First-principles data

At the DFT-HSE06 level, Ga-doped wurtzite AlN with Ga on 33.3% of cation sites (σ = 0, monodomain, single SQS configuration, Al32Ga16N48) (remark: not checked against measurements) shows a piezoelectric coefficient e33 of 1.21 C/m2, a piezoelectric coefficient e31 of -0.53 C/m2, a piezoelectric coefficient e15 of -0.33 C/m2 and a clamped-film piezoelectric coefficient e31,f of -0.85 C/m2.
According to DFT-r2SCAN, wurtzite AlN with Li on 4.17% of the cation sites and Si on 8.33% of the cation sites (stress-free, one quasi-random Al42Si4Li2N48 cell, single domain) (remark: not checked against measurements) has a piezoelectric coefficient e33 of 1.44 C/m2, a piezoelectric coefficient e31 of -0.55 C/m2, a piezoelectric coefficient e15 of -0.29 C/m2 and a clamped-film piezoelectric coefficient e31,f of -0.94 C/m2.
According to r²SCAN+rVV10, Lu-doped wurtzite Al0.83Sc0.17N with Lu on 16.7% of cation sites (σ = 0, monodomain, single SQS configuration, Al32Sc8Lu8N48) (remark: not checked against measurements) has a piezoelectric coefficient e33 of 2.28 C/m2, a piezoelectric coefficient e31 of -0.72 C/m2, a piezoelectric coefficient e15 of -0.28 C/m2 and a clamped-film piezoelectric coefficient e31,f of -2.05 C/m2.
According to DFT-PBEsol, wz-Al0.75Sc0.25N alloyed with P at an anion fraction of 8.33% (σ = 0, monodomain, single SQS configuration, Al36Sc12P4N44) (remark: not checked against measurements) has a piezoelectric coefficient e33 of 2.36 C/m2, a piezoelectric coefficient e31 of -0.65 C/m2, a piezoelectric coefficient e15 of -0.23 C/m2 and a clamped-film piezoelectric coefficient e31,f of -1.81 C/m2.
According to DFT-HSE06, polar orthorhombic (Pca21) Hf0.5Zr0.5O2 with La on 6.25% of the cation sites and compensating vacancies on 1.56% of the O sites (stress-free, one quasi-random Hf15Zr15La2O63 cell, single domain, axis 1 the long one and 3 along the polarization as counted from fluorite) (remark: not checked against measurements) has a piezoelectric coefficient e33 of -1.36 C/m2, a piezoelectric coefficient e31 of -1.93 C/m2, a piezoelectric coefficient e32 of -1.65 C/m2, a piezoelectric coefficient e15 of -0.42 C/m2 and a piezoelectric coefficient e24 of 0.52 C/m2.
According to DFT (LDA), wurtzite-type AlN with magnesium substituted on 6.25% and molybdenum on 2.08% of the cation sites (σ = 0, monodomain, single SQS configuration, Al44Mg3MoN48) (remark: not checked against measurements) has a piezoelectric coefficient e33 of 1.84 C/m2, a piezoelectric coefficient e31 of -0.68 C/m2, a piezoelectric coefficient e15 of -0.34 C/m2 and a clamped-film piezoelectric coefficient e31,f of -1.33 C/m2.
According to DFT-r2SCAN, Sc-doped wurtzite GaN with Sc on 8.33% of cation sites ((0001) thin film under 0% biaxial strain, one quasirandom Ga44Sc4N48 supercell, monodomain state) (remark: not checked against measurements) has a piezoelectric coefficient e33 of 0.92 C/m2, a piezoelectric coefficient e31 of -0.44 C/m2, a piezoelectric coefficient e15 of -0.27 C/m2 and a clamped-film piezoelectric coefficient e31,f of -0.71 C/m2.
At the DFT-HSE06 level, Pca2₁ HfO2 with 6.25% Bi on cation sites, compensated by vacancies on 1.56% of O sites (no applied stress, random alloy modelled by one Hf30Bi2O63 SQS, single-domain, axis convention: 1 the longest axis, 3 parallel to P on the fluorite-referenced branch) (remark: not checked against measurements) shows a piezoelectric coefficient e33 of -1.27 C/m2, a piezoelectric coefficient e31 of -2.08 C/m2, a piezoelectric coefficient e32 of -1.51 C/m2, a piezoelectric coefficient e15 of -0.40 C/m2 and a piezoelectric coefficient e24 of 0.47 C/m2.
At the DFT-PBEsol level, wurtzite Al0.75Sc0.25N with Be on 4.17% of the cation sites and O on 4.17% of the anion sites (stress-free, one quasi-random Al34Sc12Be2N46O2 cell, single domain) (remark: not checked against measurements) shows a piezoelectric coefficient e33 of 2.44 C/m2, a piezoelectric coefficient e31 of -0.69 C/m2, a piezoelectric coefficient e15 of -0.26 C/m2 and a clamped-film piezoelectric coefficient e31,f of -2.10 C/m2.
At the DFT-r2SCAN level, Sc-doped wurtzite GaN with Sc on 25% of cation sites ((0001) thin film under +2% biaxial strain, one quasirandom Ga36Sc12N48 supercell, monodomain state) (remark: not checked against measurements) shows a piezoelectric coefficient e33 of 1.99 C/m2, a piezoelectric coefficient e31 of -0.36 C/m2, a piezoelectric coefficient e15 of -0.14 C/m2 and a clamped-film piezoelectric coefficient e31,f of -1.30 C/m2.
At the r²SCAN+rVV10 level, wurtzite-type GaN with lithium substituted on 4.17% and niobium on 4.17% of the cation sites (σ = 0, monodomain, single SQS configuration, Ga44Li2Nb2N48) (remark: not checked against measurements) shows a piezoelectric coefficient e33 of 0.87 C/m2, a piezoelectric coefficient e31 of -0.41 C/m2, a piezoelectric coefficient e15 of -0.28 C/m2 and a clamped-film piezoelectric coefficient e31,f of -0.65 C/m2.
According to DFT-r2SCAN, Pca2₁ Hf0.5Zr0.5O2 with 9.38% Pb on cation sites, compensated by vacancies on 4.69% of O sites (no applied stress, random alloy modelled by one Zr15Hf14Pb3O61 SQS, single-domain, axis convention: 1 the longest axis, 3 parallel to P on the fluorite-referenced branch) (remark: not checked against measurements) has a piezoelectric coefficient e33 of -1.64 C/m2, a piezoelectric coefficient e31 of -1.93 C/m2, a piezoelectric coefficient e32 of -2.45 C/m2, a piezoelectric coefficient e15 of -0.38 C/m2 and a piezoelectric coefficient e24 of 0.55 C/m2.
At the DFT-PBEsol level, Ce-doped polar orthorhombic HfO2 (Pca2₁) with Ce on 12.5% of cation sites ((111)-oriented film, ε = -2% (biaxial), one Hf28Ce4O64 special quasirandom structure, monodomain, x1 along the long cell axis, x3 along P referenced to fluorite) (remark: not checked against measurements) shows a piezoelectric coefficient e33 of -1.77 C/m2, a piezoelectric coefficient e31 of -1.07 C/m2, a piezoelectric coefficient e32 of -1.36 C/m2, a piezoelectric coefficient e15 of -0.05 C/m2 and a piezoelectric coefficient e24 of 0.78 C/m2.
According to DFT-r2SCAN, Pca2₁ ZrO2 with 12.5% La on cation sites, compensated by vacancies on 3.12% of O sites ((001)-oriented film, ε = 0% (biaxial), one Zr28La4O62 special quasirandom structure, monodomain, x1 along the long cell axis, x3 along P referenced to fluorite) (remark: not checked against measurements; the polar phase is strongly distorted) has a piezoelectric coefficient e33 of -0.36 C/m2, a piezoelectric coefficient e31 of -0.49 C/m2, a piezoelectric coefficient e32 of -0.78 C/m2, a piezoelectric coefficient e15 of 0.08 C/m2 and a piezoelectric coefficient e24 of 0.75 C/m2.
At the DFT-r2SCAN level, wurtzite AlN with O on 6.25% of the anion sites and compensating vacancies on 2.08% of the cation sites ((0001) film at -3% biaxial strain, Al47N45O3 cell, single domain) (remark: not checked against measurements) shows a piezoelectric coefficient e33 of 0.96 C/m2, a piezoelectric coefficient e31 of -0.78 C/m2, a piezoelectric coefficient e15 of -0.52 C/m2 and a clamped-film piezoelectric coefficient e31,f of -1.00 C/m2.
At the DFT-r2SCAN level, Ce-doped wurtzite Zn0.67Mg0.33O with Ce on 4.17% of cation sites and charge-compensating vacancies on 4.17% of cation sites (σ = 0, monodomain, single SQS configuration, Zn28Mg16Ce2O48) (remark: not checked against measurements) shows a piezoelectric coefficient e33 of 1.42 C/m2, a piezoelectric coefficient e31 of -0.42 C/m2, a piezoelectric coefficient e15 of -0.37 C/m2 and a clamped-film piezoelectric coefficient e31,f of -1.31 C/m2.